First-principles data

hexagonal Hf<sub>3</sub>C<sub>2</sub>S [P6<sub>3</sub>/mmc], substrate: Al(111) / r²SCAN / ε<sub>misfit</sub> on Al(111) (best simple lattice match): 16.0 % / lattice mismatch strain on Al(111) (best symmetry-preserving match): 3.0 % / lattice mismatch strain with Al(111) for the best simple match that retains symmetry: 16.0 % / smallest commensurate supercell area on Al(111) with at most 2% strain: 90 Å²